Computed values

magnesium hafnium zirconium nitride Mg₃Hf₂ZrN₆ [No. 12], hole carriers; HSE06 + spin-orbit coupling; Seebeck coefficient at 300 K (doping 1e+18 per cm³): 530 μV/K; Seebeck coefficient at 300 K (doping 1e+19 per cm³): 342 μV/K; Seebeck coefficient at 300 K (doping 1e+20 per cm³): 198 μV/K; Seebeck coefficient at 300 K (doping 1e+21 per cm³): 77 μV/K
InSiS₃ [No. 162], 300 K; r2SCAN+rVV10; frequency below which heat is carried in 100 nm grains (50%): 49 cm-1; frequency below which heat is carried in 100 nm grains (90%): 130 cm-1
magnesium boron nitride (Mg₃BN₃) [No. 123]; HSE06 + spin-orbit coupling; undoped Seebeck coefficient with scattering by density of states (900 K): -664 μV/K
K₃Ho(PO₄)₂ [No. 11]; r2SCAN; rms displacement along one axis at 0 K (K): 0.058 Å; rms displacement along one axis at 0 K (Ho): 0.032 Å; rms displacement along one axis at 0 K (P): 0.040 Å; rms displacement along one axis at 0 K (O): 0.061 Å